DFT results

DFT (LDA) gives CrMo2N4Nb (P3m1) (P3m1 chemical order, 14% hetero-pairs) (remark: doubtful: it includes the strain energy of another functional's geometry) an energy measured from that of the P3m1 ordering with an unlike-pair fraction of 9% of -3.572 meV per atom.
PET-OMat-S (machine-learned potential) gives CrMo2N5W2 (P3m1) (P3m1 chemical order, 4% hetero-pairs) an energy measured from that of the P3m1 ordering with an unlike-pair fraction of 9% of 8.752 meV per atom.